Simulation summary

According to optB88-vdW, the neutral B_i defect in W2La3N6 (I4/mmm) (33-atom simulation cell) has a density of states within about 0.4 eV of the Fermi level of 0.267 states/eV per atom.